Calculated properties

lanthanum tantalate in Pbca, holes in the valence band / HSE06 + SOC / highest power factor over relaxation time (300 K) 16 ×10¹⁰ W/(m K² s) / highest power factor over relaxation time (600 K) 32 ×10¹⁰ W/(m K² s) / highest power factor over relaxation time (900 K) 37 ×10¹⁰ W/(m K² s)
fergusonite yttrium niobate / r2SCAN meta-GGA / strongest infrared line 584 cm-1 / strongest infrared line's intensity 1494 km/mol / total infrared intensity 6668 km/mol / highest polar longitudinal frequency 844 cm-1
strontium silver platinum oxide (Sr$_{2}$AgPtO$_{6}$) in P2$_{1}$/c / r2SCAN meta-GGA / mean phonon frequency 274 cm-1 / Debye temperature of the mean phonon frequency 525 K / widest phonon gap 9 cm-1 / zero point energy 50.9 meV/atom / isochoric specific heat at 298 K 0.366 J/(g K)
strontium titanium oxide (Sr$_{4}$Ti$_{3}$O$_{10}$) in I4/mmm, 2p core orbital of titanium, reference: titanium, in space group 194 / r2SCAN meta-GGA / binding energy from the valence band top 455.38 eV / binding energy shift 1.58 eV / initial state part of the shift -0.24 eV / screening part of the shift 1.81 eV
Ba2CaBi2 in Cmc21 / r²SCAN and r²SCAN+rVV10 / highest polar longitudinal frequency 203 cm-1
Sn2SeS in Pmc21 / r²SCAN+rVV10 and r²SCAN / electron Frohlich coupling 0.476 / electron polaron binding 12 meV / electron polaron mass 0.27 m_e / hole Frohlich coupling 0.663 / hole polaron binding 17 meV / hole polaron mass 0.55 m_e
YBiSe3 in P21/m, electrons / r²SCAN + SOC (remark: The undoped crystal's own electrons and holes change the coefficient by 10 μV/K or more up to 10¹⁸ per cm³ at 900 K, and the second set's often at heavier doping and lower temperature too. Those values hang on the gap, and on giving electrons and holes the same relaxation time. r2SCAN usually makes a gap too narrow. HSE06 gives these bands a gap of 1.04 eV) / Seebeck coefficient at 300 K (doping 1e+18 per cm³) -432 μV/K / Seebeck coefficient at 300 K (doping 1e+19 per cm³) -239 μV/K / Seebeck coefficient at 300 K (doping 1e+20 per cm³) -88 μV/K / Seebeck coefficient at 300 K (doping 1e+21 per cm³) -20 μV/K
strontium copper zirconium selenide (Sr$_{2}$Cu$_{2}$ZrSe$_{5}$) in C2/m, temp. 300 K / r2SCAN meta-GGA / cubic forces at classical thermal displacements percent of harmonic 23 / four phonon percent of heat carrying phonons scattering 16 / tunnelling percent of conductivity 19
C$_{4}$H$_{4}$CuN$_{4}$O$_{6}$ in Pmna / HSE06 hybrid DFT / electronic permittivity 2.76 / refractive index 1.66 / birefringence 0.078 / reflectance below the gap 0.062 / electronic polarisability 17.2 Å³ per formula unit
Ti2Ge3Si in Pmma, at 300 K / r2SCAN meta-GGA / cubic forces at classical thermal displacements percent of harmonic 16 / four phonon percent of heat carrying phonons scattering 4 / tunnelling percent of conductivity 2
NaBa$_{4}$CuO$_{4}$(CO$_{3}$)$_{2}$ in I$\bar{4}$2m, holes in the valence band / HSE06 + SOC / highest power factor over relaxation time (300 K) 7.7 ×10¹⁰ W/(m K² s) / highest power factor over relaxation time (600 K) 14 ×10¹⁰ W/(m K² s) / highest power factor over relaxation time (900 K) 21 ×10¹⁰ W/(m K² s)
orthorhombic UMoO5 in #54, 600 K / r²SCAN+U / cubic forces at classical thermal displacements percent of harmonic 20 / four phonon percent of heat carrying phonons scattering 14 / tunnelling percent of conductivity 17
ordered Sr$_{0.5}$Ca$_{0.5}$F in R$\bar{3}$m / r2SCAN meta-GGA / rms displacement at 298 K (Sr, c) 0.119 Å / rms displacement at 298 K (Sr, perpendicular to c) 0.095 Å / rms displacement at 298 K (Ca, c) 0.094 Å / rms displacement at 298 K (Ca, perpendicular to c) 0.119 Å / rms displacement at 298 K (F, c) 0.106 Å / rms displacement at 298 K (F, perpendicular to c) 0.118 Å
CsCl-type potassium fluoride / r2SCAN meta-GGA / vibrational free energy (50 K) 30 meV/atom / vibrational free energy (100 K) 27 meV/atom / vibrational free energy (200 K) 8 meV/atom / vibrational free energy (298 K) -21 meV/atom / vibrational free energy (600 K) -154 meV/atom / vibrational free energy (1000 K) -390 meV/atom
magnesium manganese selenide (Mg$_{6}$MnSe$_{8}$) in Fm$\bar{3}$m, temp. 600 K / r2SCAN meta-GGA / frequency below which heat is carried in 100 nm grains (50%) 66 cm-1 / frequency below which heat is carried in 100 nm grains (90%) 155 cm-1
monteponite (cadmium oxide), holes in the valence band / HSE06 + SOC / Seebeck coefficient at 600 K (doping 1e+18 per cm³) 839 μV/K / Seebeck coefficient at 600 K (doping 1e+19 per cm³) 643 μV/K / Seebeck coefficient at 600 K (doping 1e+20 per cm³) 445 μV/K / Seebeck coefficient at 600 K (doping 1e+21 per cm³) 250 μV/K